According to r2SCAN, Th2Ni17-type Y2Ni17 has a V/N of 12 Å^3/atom.